Q: What does HSE06 give for Sn4PbGe3Se2Te6 (space group Pm)?
A: The theoretical energy gap is 0.44 eV.

Q: What does r2SCAN+D3(BJ) give for a V<sub>N</sub><sup>×</sup> center (site 1 of 4) in Al1 Ga3 N4 (space group Fmm2) (32-atom cell, μ<sub>i</sub> = μ<sub>i</sub>(pure element))?
A: The energy of formation is 4.77 eV.

Task: estimate the HSE06 result for Au1 Si1 Y1 (space group P6<sub>3</sub>mc).
Answer: DOS near E<sub>F</sub> (about ±0.4 eV) 0.350 states/eV per atom

Task: estimate the rVV10 result for a Si<sub>B</sub> center in B1 Be2 F2 H4 N1 O3 (space group R3) (1-in-4 replacement).
Answer: substitution energy 2.19 eV

Q: What does r2SCAN give for a F<sub>B</sub> center in As1 B2 Ir5 Mg2 (space group P4/mbm) (1-in-12 replacement) (remark: doubtful)?
A: The substitution energy is 1.12 eV.

Task: estimate the r2SCAN result for an Al<sub>Ge</sub> center in Eu1 Ge1 Hg1 Se4 (space group Ama2) (1-in-4 replacement).
Answer: substitution energy -1.92 eV

Task: estimate the HSE06 result for the Au3 Ba1 Si1(11-20) surface (space group R3m) (13.5 Å thick film) (remark: doubtful: the cells may differ in a second way, such as a distortion that only some of them made, so their differences needn't come from the stated change).
Answer: work function φ 3.69 eV

Task: estimate the r2SCAN result for the C1 Hf1 In1 Nb1(11-20) surface (space group P-3m1) (6.4 Å thick film).
Answer: theoretical energy gap 0.00 eV

Task: estimate the PBEsol result for a Co<sub>Ru</sub><sup>×</sup> center (site 2 of 2) in Al6 Co1 Ni2 Ru3 (space group I4/mmm) (24-atom host supercell).
Answer: DOS near E<sub>F</sub> (about ±0.4 eV) 0.335 states/eV per atom

Task: estimate the PET-OMAD-S (machine-learned potential) result for a Sc<sub>Sb</sub><sup>×</sup> center (site 1 of 2) in P1 S1 Sb2 Sc4 (space group P2/m) (32-atom cell, μ<sub>i</sub> = μ<sub>i</sub>(pure element)).
Answer: energy of formation 3.34 eV

Task: estimate the HISS result for a neutral Pd vacancy (5-fold site) in Ba2CaPd3Bi4 (space group P-4m2) (30-atom cell).
Answer: DOS near E<sub>F</sub> (about ±0.4 eV) 0.420 states/eV per atom

Q: What does PBEsol give for Ag1 Sc1 Y2 (space group P4/mmm)?
A: The atomic volume is 25.3 Å3/atom.

Q: What does SevenNet-l3i5 (machine-learned potential) give for Pb substituting for Na in Na2Ti6O13 (space group C2/m) (1 in 4)?
A: The substitution energy is 1.88 eV.

Task: estimate the r2SCAN+SOC result for a Te<sub>Se</sub> center (next to 2 Cu and 2 Ge) in orthorhombic copper germanium selenide (space group Imm2) (1-in-15 replacement).
Answer: DOS near E<sub>F</sub> (about ±0.4 eV) 0.159 states/eV per atom

Task: estimate the optB88-vdW result for a Cs<sub>K</sub> center (12-fold site) in K8 Na3 Tl13 (space group R-3m) (1-in-8 replacement).
Answer: DOS near E<sub>F</sub> (about ±0.4 eV) 0.468 states/eV per atom

Q: What does r2SCAN give for a V<sub>Zn</sub><sup>×</sup> center (site 1 of 4) in Ca1 Sc2 Zn9 (space group C2/m) (36-atom host supercell)?
A: The DOS near E<sub>F</sub> (about ±0.4 eV) is 0.558 states/eV per atom.

Q: What does GW (G0W0@r2SCAN) give for the Ba2 P1 Sb1 Sn1(100) surface (space group P2<sub>1</sub>/m) (14.7 Å thick film)?
A: The theoretical direct gap E<sub>g</sub>,dir is 1.235 eV.

Q: What does r2SCAN+rVV10 give for the (11-20) surface of VCo2NiSi5 (space group P3m1) (7.5 Å film)?
A: The work function φ is 4.86 eV.

Q: What does r2SCAN+D3(BJ)-ATM give for As1 B1 Ba2 Pd6 (space group R-3m)?
A: The DOS near E<sub>F</sub> (about ±0.4 eV) is 0.483 states/eV per atom.

Q: What does r2SCAN+D3(BJ) give for a sheet of TaWS3Se (space group Pm) (2 layers)?
A: The mean nearest-neighbour distance is 2.439 Å, the separation of the outermost nuclei along the surface normal is 9.450 Å and the mean interlayer d-spacing is 6.197 Å.

Task: estimate the r2SCAN+rVV10 result for the orthorhombic perovskite calcium ruthenium trioxide(001) surface (7.9 Å thick film).
Answer: theoretical energy gap 0.00 eV
In experiments on bulk CaRuO3 (Pnma), the band gap is 0 eV (a metal, no gap).

Q: What does PBEsol give for a Nb<sub>Se</sub> center in copper(II) selenate (space group C2/c) (1-in-6 replacement)?
A: The substitution energy is -5.33 eV.

Q: What does r2SCAN give for the C2 N2 Nb3 Ta1(11-20) surface (space group P-6m2) (6.0 Å thick film)?
A: The DOS near E<sub>F</sub> (about ±0.2 eV) is 0.520 states/eV per atom.

Task: estimate the HSE06 result for the (100) surface of Ca2CuO2Cl2 (space group I4/mmm) (7.6 Å film).
Answer: work function φ 5.33 eV

Task: estimate the PBEsol result for a V<sub>P</sub><sup>×</sup> center (site 1 of 4) in Al4 In1 P4 Sb1 (space group R3m) (40-atom host supercell).
Answer: theoretical energy gap between occupied and unoccupied states 0.000 eV

Task: estimate the PBEsol result for the (10-10) surface of Pb3CdS2Se2 (space group R-3m) (3.6 Å film).
Answer: EA 4.32 eV

Q: What does r2SCAN give for Co substituting for Ca in orthorhombic CaTiO3 (space group Pnma) (1 in 8)?
A: The net magnetic moment of the simulation cell (spin only) is 3 μ_B and the highest spin moment of any atom is 2.527 μ_B.

Task: estimate the LDA result for chalcopyrite CdSnSb<sub>2</sub>.
Answer: stiffness matrix element C44 27.52 GPa, ν (Hill average) 0.303, longitudinal sound speed in the polycrystalline material 3.537 km/s, polycrystalline transverse sound velocity 1.882 km/s and θ<sub>D</sub>^el 194.8 K

Task: estimate the LDA result for an I<sub>Pb</sub><sup>×</sup> center (8-fold site) in F7 I1 Pb4 (space group Cmcm) (24-atom host supercell) (remark: doubtful: the cell's symmetry or starting geometry may have kept it from a lower structure).
Answer: net magnetic moment of the simulation cell (spin only) 3 μ_B and highest spin moment of any atom 1.430 μ_B

Task: estimate the r2SCAN result for the Ru1 Ta11(001) surface (space group Immm) (20.6 Å thick film).
Answer: mean nearest-neighbour distance 2.781 Å, geometric slab thickness excluding atomic radii 18.38 Å and minimum distance between any two atoms 2.698 Å

Q: What does PBEsol+DMFT give for the (10-10) surface of NiAgCu4 (space group P-3m1) (9.0 Å film)?
A: The largest paramagnetic-state d-shell local moment at long times is 0.399 μ_B, the highest instantaneous on-site magnetic moment of the d electrons is 1.013 μ_B and the effective mass enhancement is 1.799.

Q: What does GFN1-xTB (tight binding) give for C3 Si2 (space group Cm)?
A: The theoretical energy gap is 1.32 eV.